DFT results

- α-alumina, C_O–H_i pair, net spin moment: 1 μB for charge 0, 0 μB for charge -1: HISS (remark: such values missed their lab check) relaxation energy (charge 0, from the geometry of charge -1) 1.60 eV, Huang Rhys factor (charge 0, from the geometry of charge -1) 20, effective phonon energy (charge 0, along the 0/-1 configuration coordinate) 72 meV, relaxation energy (charge -1, from the geometry of charge 0) 1.77 eV, Huang Rhys factor (charge -1, from the geometry of charge 0) 22, effective phonon energy (charge -1, along the 0/-1 configuration coordinate) 76 meV
- bixbyite In2O3 (Ia-3), Ga on In's site next to a vacancy of In, on the In site with 6 O neighbours at a mean 2.19 Å and the In site with 6 O neighbours at a mean 2.19 Å, net spin 1 μB at charge -2 and 0 μB at charge -3, in a metastable form at charge -3: DD-r2SCAN (remark: one charge is never the lowest (negative U); such values missed their lab check) relaxation energy (charge -2, from the geometry of charge -3) 1.30 eV, Huang Rhys factor (charge -2, from the geometry of charge -3) 43, effective phonon energy (charge -2, along the -2/-3 configuration coordinate) 27 meV, relaxation energy (charge -3, from the geometry of charge -2) 1.40 eV, Huang Rhys factor (charge -3, from the geometry of charge -2) 42, effective phonon energy (charge -3, along the -2/-3 configuration coordinate) 30 meV
- m-hafnium oxide, W_i defect, net spin moment: 1 μB for charge -3, 0 μB for charge -4: HSE06 (remark: one charge is never the lowest (negative U); such values missed their lab check) relaxation energy (charge -3, from the geometry of charge -4) 0.85 eV, Huang Rhys factor (charge -3, from the geometry of charge -4) 39, effective phonon energy (charge -3, along the -3/-4 configuration coordinate) 16 meV, relaxation energy (charge -4, from the geometry of charge -3) 1.11 eV, Huang Rhys factor (charge -4, from the geometry of charge -3) 54, effective phonon energy (charge -4, along the -3/-4 configuration coordinate) 16 meV
- wurtzite gallium nitride (No. 186), V_Ga–F_i pair, net spin moment: 2 μB for charge 0, 1 μB for charge -1: r2SCAN (remark: the same atoms are lower as another defect; the spin is unsure; such values missed their lab check) relaxation energy (charge 0, from the geometry of charge -1) 0.37 eV, Huang Rhys factor (charge 0, from the geometry of charge -1) 9.0, effective phonon energy (charge 0, along the 0/-1 configuration coordinate) 30 meV, relaxation energy (charge -1, from the geometry of charge 0) 0.37 eV, Huang Rhys factor (charge -1, from the geometry of charge 0) 8.1, effective phonon energy (charge -1, along the 0/-1 configuration coordinate) 34 meV